Calculated properties

crystal; space group; functional; remark; relative energy E_rel (reference: R3m structure) [meV/atom]
4H-SiC; -; MACE-MPA-0 (machine-learned potential); -; 1.06
InSe; #194; r2SCAN+D3(BJ); doubtful: it includes the strain energy of another functional's geometry; 141.1